DFT results

formula	space group	case	method	remark	result	experiment
tetragonal Sr₂CaLaIr	P4/mmm, tetragonal	neutral iridium-site vacancy (VIr), 30-atom cell	HSE06	-	density of states within about 0.4 eV of the Fermi level 0.753 states/eV per atom	-
La2SbO2	I4/mmm	-	SevenNet-l3i5 (machine-learned potential)	-	formation energy -2.73 eV per atom	-
orthorhombic TiNiGeSi(100) surface	Pmn2₁, orthorhombic	7.7 Å film	vdW-DF-cx	doubtful: it includes the strain energy of another functional's geometry	surface energy 1.54 J/m²	-
hexagonal zinc metatitanate	-	zinc-site mercury (HgZn), 1 in 8	LDA	-	theoretical widest gap near the Fermi level 2.744 eV; theoretical gap between filled and empty levels 2.744 eV	undoped ZnTiO3 (R-3): band gap = 3.1 eV
monoclinic Sc₆Sb₂As₃Te	C2/m, monoclinic	neutral antimony-site vacancy (VSb), 36-atom cell	vdW-DF2	-	density of states within about 0.4 eV of the Fermi level 0.429 states/eV per atom	-
orthorhombic V₃GaC(110) surface	Cmcm, orthorhombic	8.5 Å film	HSE12	-	density of states within about 0.2 eV of the Fermi level 0.291 states/eV per atom	-
TiMo3S2Te6	P3m1	Bi substituting for Te (site 1 of 6), 1 in 24	OFR2	doubtful: it includes the strain energy of another functional's geometry	substitution energy 0.91 eV	-
tetragonal Ag₄Cl₃Br	I-42m, tetragonal	chlorine-site selenium (SeCl) (site 2 of 2), 1 in 12	r2SCAN+D3(BJ)-ATM	doubtful	net spin moment of the cell 0.333 μB; largest spin moment on one atom 0.099 μB	-